Computed values

Compound & System & Method & Remark & Attempt frequency ν0 (T = 300 °C) [s⁻¹] \\
\hline
outward diffusion of O at the stepped Ir(211) surface & 1.4 O atoms/nm², from its most stable site up to 2.15 Å deep to that on the surface & rev-vdW-DF2 & this method missed its lab check; a lower route may have been missed; only for the fall into a nearer minimum, so the whole way out may be far slower; the saddle leads to a state with a displaced host atom & 1.2e+13 \\